Calculated properties

Calculations on Pt2Ag3Au3 (Immm) with r²SCAN yield a Pt–Au nearest-neighbor distance of 2.83 Å, a Pt–Ag nearest-neighbor distance of 2.84 Å and an Ag–Au nearest-neighbor distance of 2.87 Å. Calculations on La2PdPtO6 (C2/m) with r²SCAN yield a Pd–O nearest-neighbor distance of 2.02 Å, a Pt–O nearest-neighbor distance of 2.02 Å and a La–O nearest-neighbor distance of 2.36 Å. Calculations on CaHf15O31 (P1) with r²SCAN yield a Hf–O nearest-neighbor distance of 1.97 Å and a Ca–O nearest-neighbor distance of 2.20 Å. Calculations on KCmNb6Cl18 (R3) with r2SCAN+rVV10 yield a Nb–Cl nearest-neighbor distance of 2.45 Å, a closest curium–chlorine separation of 2.69 Å and a K–Cl nearest-neighbor distance of 3.37 Å. Calculations on Cu11Ga (Cmmm) with r²SCAN yield a nearest-neighbour Cu–Cu distance of 2.52 Å and a Cu–Ga nearest-neighbor distance of 2.56 Å. Calculations on FrSH (I4/m) with r2SCAN+rVV10 yield a H–S nearest-neighbor distance of 1.35 Å and a Fr–S nearest-neighbor distance of 3.70 Å. Calculations on ZrAu2Zn3 (P6/mmm) with r²SCAN yield a nearest-neighbour Zn–Zn distance of 2.57 Å, an Au–Zn nearest-neighbor distance of 2.66 Å and a Zr–Au nearest-neighbor distance of 2.97 Å. With r²SCAN, we obtain for La3Zn2Si3 (Cmcm) a nearest-neighbour Si–Si distance of 2.35 Å, a Zn–Si nearest-neighbor distance of 2.45 Å, a La–Si nearest-neighbor distance of 3.07 Å and a La–Zn nearest-neighbor distance of 3.15 Å. Calculations on SrAg2SnSe2S2 (C2) with r2SCAN+rVV10 yield a Sn–S nearest-neighbor distance of 2.41 Å, an Ag–S nearest-neighbor distance of 2.48 Å, a Sn–Se nearest-neighbor distance of 2.53 Å and a Sr–Se nearest-neighbor distance of 3.24 Å. With r²SCAN, we obtain for BaAu5Si2 (Immm) an Au–Si nearest-neighbor distance of 2.42 Å and a Ba–Si nearest-neighbor distance of 3.48 Å. With r²SCAN, we obtain for Au12Zn6In (R-3) an Au–Zn nearest-neighbor distance of 2.66 Å and an Au–In nearest-neighbor distance of 2.96 Å. With r²SCAN, we obtain for ScIn5 (Cmmm) a Sc–In nearest-neighbor distance of 3.13 Å and a nearest-neighbour In–In distance of 3.14 Å.